Hf₃Ni₄As₄ (P1, No. 1), Si_As center (site 1 of 4), 1 in 12
functional: PET-OMAD-S (machine-learned potential)
ΔE_sub: 0.18 eV

La₂Pt₂SiGe₃ (Amm2, No. 38)
functional: r2SCAN meta-GGA
bulk elastic modulus: 110 GPa

InGa7P5As3 (Cm), neutral In-on-As antisite (site 2 of 3), 32-atom cell
functional: MS-B86bl
calculated HOMO-LUMO energy gap ΔEHL: 0.000 eV

Hf₅Zn(110) surface (P4/mmm, No. 123), 4.4 Å film
functional: r2SCAN meta-GGA
surface energy σ: 1.70 J/m²

WTiO₄(001) surface (P2₁, No. 4), 10.1 Å film
functional: HSE06 hybrid DFT
E_vac − E_CBM: 5.46 eV

La3Ir2PtSn3 (P-62m), (10-10) surface, 13.0 Å film
functional: v2-sregTM
vacuum work function: 2.80 eV

Sn₂Si₅C₂Ge₅ (P1, No. 1)
functional: r2SCAN meta-GGA
density of states within about 0.4 eV of the Fermi energy: 0.101 states/eV per atom

ScPbIO₆(112̄0) surface (P312, No. 149), 8.1 Å film
functional: HSE06 hybrid DFT
ionization potential (IP): 8.01 eV

InGeS3 (C2/m), sheet, 2 layers
functional: r²SCAN+D3(BJ)-ATM
E_vac − E_CBM: 4.79 eV

BaSrZnAl (R3m, No. 160), neutral Ba_Sr center, 28-atom cell, from the pure elements
functional: HSE06 hybrid DFT
remark: doubtful: it includes the strain energy of another functional's geometry
formation energy: 0.02 eV

In5Al2As7 (I-4m2), neutral As-on-In antisite (site 1 of 3), 28-atom cell
functional: DFT-LDA
calculated HOMO-LUMO energy gap ΔEHL: 0.068 eV

Mg₂LaPd₂(100) surface (I4/mmm, No. 139), 4.1 Å film
functional: DFT (PBEsol)
surface energy σ: 1.06 J/m²